Calculated properties

compound  space group  system  method  remark  result
bixbyite In$_2$O$_3$  Ia-3  As$_{\mathrm{O}}$, off-centre As configuration, q = +1, n$_{def}$ = 1 × 10^20 cm^-3, phonon–electron scattering omitted  HSE06 (partly with r2SCAN force constants) + T-matrix and Boltzmann transport  the same calculation in r2SCAN missed its lab check on dopants that give free carriers; the defect's scattering is probably a little low  mean phonon-defect scattering rate (0.5 THz) 0.13 ns⁻¹; mean phonon-defect scattering rate (1 THz) 2.4 ns⁻¹; mean phonon-defect scattering rate (1.5 THz) 19 ns⁻¹; mean phonon-defect scattering rate (2 THz) 110 ns⁻¹; mean phonon-defect scattering rate (3 THz) 120 ns⁻¹; mean phonon-defect scattering rate (4 THz) 110 ns⁻¹
complexation equilibrium [Co(H$_2$O)$_6$]²⁺ + H$_3$SiO$_4$⁻ ⇌ [Co(H$_3$SiO$_4$)(H$_2$O)$_5$]⁺ + H$_2$O in water  -  ligand, in any protonation state: silicate  PBE0-D3(BJ)/SMD//B3LYP-D4 with 12 explicit outer waters  the same calculation in ωB97M-V/SMD missed its lab check; the method's mean absolute error on like measurements is 2.2 log units  log10 of the binding constant at 25 °C 3.5
ZrO$_2$ (zirconium oxide)  P4$_2$/nmc  Zn$_{\mathrm{Zr}}$  r2SCAN  -  distance from the Zn atom to its nearest neighbour, O (charge +3) 1.91 Å; displacement of the Zn atom from the lattice site (charge +3) 0.69 Å; distance from the Zn atom to its nearest neighbour, O (charge 0) 1.94 Å; displacement of the Zn atom from the lattice site (charge 0) 0.34 Å
gas-phase ligand exchange between TiI4 and Si2H6 to form TiHI3 and SiH3SiH2I  -  -  r2SCAN-D4//ωB97X-D3(BJ)  not checked against measurements  activation enthalpy at 298 K (from separated reactants, singlet path) 107.3 kJ/mol
beta-Ga$_2$O$_3$  -  Cu$_{\mathrm{Ga}}$, charge -1, spin 1/2, on the Ga site with 6 O at a mean 2.00 Å, about C1 symmetry, nucleus: O with 2 Ga at 1.80 to 1.88 Å and 1 Cu at 2.08 Å, 2.08 Å from the atom with the most spin  HSE06  -  isotropic ¹⁷O hyperfine coupling a -9.77 MHz; axial ¹⁷O hyperfine coupling b (A∥ = a + 2b) -4.16 MHz; quadrupole coupling eQVzz/h of ¹⁷O -4.66 MHz; field-gradient asymmetry η 0.82; net spin on the atom (in its Voronoi cell) 0.017 electrons; net s spin on the atom (in its PAW sphere) 0.001 electrons
rocksalt-structured GaN with substitutional Dy at a cation fraction of 8.33%  -  fully relaxed, single Ga$_{44}$Dy$_4$N$_{48}$ SQS  r2SCAN+rVV10  -  mean Bader charge of Ga 1.72 e; mean Bader charge of Dy 1.95 e; mean Bader charge of N -1.74 e
gas-phase reaction Co(iPr-amd)2 → Co(iPr-amd) + iPr-amd  -  iPr-amd: N,N'-diisopropylacetamidinato  PBE0-D3(BJ)  -  shortest Co-N distance to the leaving ligand in the reactant 2.012 Å; longest Co-N distance to the leaving ligand in the reactant 2.016 Å; total Wiberg-Mayer bond order to the leaving ligand 0.69; Bader charge on the leaving ligand in the reactant -0.61 e; electronic dissociation energy to unrelaxed fragments 451 kJ/mol
β-Si$_3$N$_4$(0001) with 6.0 × 10¹⁴ cm⁻² OH and 6.0 × 10¹⁴ cm⁻² NH  -  reaction C3H9Si* + H2O → C3H10OSi + H* at a full inhibitor layer of (dimethylamino)trimethylsilane (bound by SiMe3(NMe2) + H* → SiC3H9* + C2H7N; 2.0 per nm²), supercell area 1.50 nm², p$_{gas}$ = 10 Pa  transition-state theory on ωB97M-V//r2SCAN+rVV10  r2SCAN+rVV10 missed its lab check on layers' densities and losses; the slab has a lower form  log10 of the net rate per site in s⁻¹, ignoring competing reactions (150 °C) -14.0; log10 of the net rate per site in s⁻¹, ignoring competing reactions (250 °C) -11.3; log10 of the net rate per site in s⁻¹, ignoring competing reactions (350 °C) -9.4; log10 of the net rate per site in s⁻¹, ignoring competing reactions (450 °C) -8.0
P21/c Hf$_{0.5}$Zr$_{0.5}$O$_2$ with 6.25% of the cations replaced by Lu, charge-balanced by O vacancies at 1.56% site concentration  -  fully relaxed, single Hf$_{15}$Zr$_{15}$Lu$_2$O$_{63}$ SQS  r2SCAN  not checked against measurements  energy relative to the polar Pca21 phase -49.0 meV per formula unit
gaseous AlCl(NMe2)⁺  -  cation of: chloro(dimethylamido)aluminium  ωB97M-V//ωB97X-D3(BJ)  -  ground-state spin multiplicity 1
(100) 180° domain wall in tetragonal BaTiO$_3$  -  biaxially strained by -2.5% in the plane perpendicular to the polarization  r2SCAN  the same calculation in r2SCAN+rVV10 missed its lab check  wall width 2ξ of a tanh profile 2.2 Å
substitutional Al atom in the top layer of Ru(10-11)  -  -  r2SCAN+rVV10 on rescaled rev-vdW-DF2 geometries  the same calculation in rev-vdW-DF2 missed its lab check on pure metals  substitution energy (Al taken from solid Al, Ru returned to solid Ru) -1.84 eV; segregation energy (from the like site 4.4 Å deep, negative if this site is favored) -1.13 eV